Crystal & Symmetry & Theory & Remark & Result \\
\hline
Nb3IrRu2 & P4/mmm, tetragonal & PET-OMat-S (machine-learned potential) & without LO-TO splitting & top optical phonon 210 cm-1 \\
SrNiGe3 & I4mm, tetragonal & DFT-LDA & - & energy of formation -0.56 eV/atom \\
BaSrZn2Ge2 & P-3m1, trigonal & HSE & - & density of states within about 0.2 eV of the Fermi level 0.144 states/eV per atom \\
MgTaRh2 & I4/mmm, tetragonal & r²SCAN & - & energy of formation -0.62 eV/atom \\